Simulation summary

PET-OMat-S (machine-learned potential) gives orthorhombic ordered In$_{0.75}$Al$_{0.25}$Sb (space group Amm2, orthorhombic) a V/N of 34.9 Å3/atom.